Simulation summary

amorphous InGaZnO4 of low density (5.24 g/cm³), O atom (bonded to 1 In and 2 Ga at 1.89 to 2.19 Å), defect-free, quenched sample 4
functional: DFT (r2SCAN)
remark: such values missed their lab check; a learned potential made the glass
¹⁷O NMR quadrupolar coupling parameter C_Q: 5.36 MHz
asymmetry ηQ of the quadrupole coupling tensor: 0.34